## gallium phosphide, substitutional chromium on the gallium site, charge -2, spin 5/2, about Td symmetry, nucleus: P with 4 Ga at 2.35 to 2.37 Å, 5.97 Å from the atom with the most spin, mean of 12 alike
hybrid DFT (HSE06) results
remark: the isotropic part lacks core polarization
isotropic component of the phosphorus-31 hyperfine tensor: 10.2 MHz
³¹P dipolar HFC A_dip (A∥ = A_iso + 2A_dip): 0.67 MHz

## zinc-blende InP (F-43m), C on P's site next to P on In's site, charge 0, spin 1/2, about Cs symmetry, nucleus: P with 4 In at 2.56 to 2.57 Å, 4.33 Å from the atom with the most spin
r²SCAN on HSE06 geometries results
remark: the isotropic part lacks core polarization
isotropic component of the phosphorus-31 hyperfine tensor: 92.6 MHz
³¹P dipolar HFC A_dip (A∥ = A_iso + 2A_dip): 7.87 MHz